Compound & Case & Theory & Result \\
\hline
P21/c ZrO2 with 3.12% of the cations replaced by C & fully relaxed, single Zr31CO64 SQS & r²SCAN+rVV10 & Z*(C), mean 2.67 e; Z*(Zr), mean 5.27 e; Z*(O), mean -2.60 e \\
polar orthorhombic Hf0.5Zr0.5O2 (space group 29) with a cation-site C fraction of 3.12% & fully relaxed, single Zr16Hf15CO64 SQS & r²SCAN+rVV10 & Z*(C), mean 2.53 e; Z*(Hf), mean 5.23 e; Z*(Zr), mean 5.29 e; Z*(O), mean -2.59 e \\
P21/c HfO2 with 3.12% of the cations replaced by C & fully relaxed, single Hf31CO64 SQS & r²SCAN+rVV10 & Z*(C), mean 2.66 e; Z*(Hf), mean 5.11 e; Z*(O), mean -2.52 e \\